compound & space group & theory & electron band mass [m_0] \\
\hline
VMgBiO$_5$ & P2$_1$/c & r2SCAN & 4.80 \\
BiMg$_2$SrSb & P3m1 & r2SCAN+rVV10 & 0.32 \\